Calculated properties

With MACE-MPA-0 (machine-learned potential), we obtain for Y3Sc2GaN6 (space group C2/m) a G_VRH of 93.95 GPa, an isotropic Young's modulus in the Voigt–Reuss–Hill (VRH) scheme of 238.2 GPa, a ν_VRH of 0.268, a speed of sound (longitudinal, polycrystalline) of 7.374 km s⁻¹, a speed of sound (shear waves, polycrystal) of 4.154 km s⁻¹ and an elastic Debye temperature θD of 585.5 K.
Calculations on Nb6NiGa (space group Pm-3) with PET-OMat-S (machine-learned potential) yield a G_VRH of 62.38 GPa, an isotropic Young's modulus in the Voigt–Reuss–Hill (VRH) scheme of 165.9 GPa, an elastic constant C11 of 284.6 GPa, an elastic constant C12 of 100.8 GPa, an elastic constant C44 of 47.91 GPa and a ν_VRH of 0.329.
With PET-MAD-S 1.6 (machine-learned potential), we obtain for La2InCd (space group P4/mmm) a G_VRH of 8.68 GPa, an isotropic Young's modulus in the Voigt–Reuss–Hill (VRH) scheme of 24.47 GPa, an elastic constant C11 of 45.46 GPa, an elastic constant C12 of 44.52 GPa, an elastic constant C13 of 43.71 GPa and an elastic constant C33 of 54.56 GPa.
Calculations on AuInS2 (space group P42/m) with MACE-MPA-0 (machine-learned potential) yield a G_VRH of 5.22 GPa, an isotropic Young's modulus in the Voigt–Reuss–Hill (VRH) scheme of 13.03 GPa, an elastic constant C11 of 13.55 GPa, an elastic constant C12 of 0.27 GPa, an elastic constant C13 of 4.09 GPa and an elastic constant C33 of 49.81 GPa.
With DFT (r2SCAN), we obtain for MnAlSi (space group I4mm) a G_VRH of 153.7 GPa, an isotropic Young's modulus in the Voigt–Reuss–Hill (VRH) scheme of 362.4 GPa, an elastic constant C11 of 342.8 GPa, an elastic constant C12 of 110.2 GPa and an elastic constant C13 of 120.0 GPa.
Calculations on In4PAsSb2 (space group Cm) with MACE-MPA-0 (machine-learned potential) yield a G_VRH of 18.28 GPa, an isotropic Young's modulus in the Voigt–Reuss–Hill (VRH) scheme of 48.45 GPa, a ν_VRH of 0.326, a theoretical Vickers hardness (Hv, empirical model) of 2.760 GPa, a speed of sound (longitudinal, polycrystalline) of 3.671 km s⁻¹ and a speed of sound (shear waves, polycrystal) of 1.867 km s⁻¹.
Calculations on CuPdAg4 (space group Pmmm) with DFT-PBEsol yield a G_VRH of 38.35 GPa, an isotropic Young's modulus in the Voigt–Reuss–Hill (VRH) scheme of 105.3 GPa, a ν_VRH of 0.373, a speed of sound (longitudinal, polycrystalline) of 4.184 km s⁻¹, a speed of sound (shear waves, polycrystal) of 1.885 km s⁻¹ and an elastic Debye temperature θD of 254.2 K.
With PET-OMAD-S (machine-learned potential), we obtain for BeCd2S2Se (space group Imm2) a G_VRH of 23.86 GPa, an isotropic Young's modulus in the Voigt–Reuss–Hill (VRH) scheme of 63.79 GPa, a ν_VRH of 0.337, a speed of sound (longitudinal, polycrystalline) of 4.500 km s⁻¹, a speed of sound (shear waves, polycrystal) of 2.232 km s⁻¹ and an elastic Debye temperature θD of 267.1 K.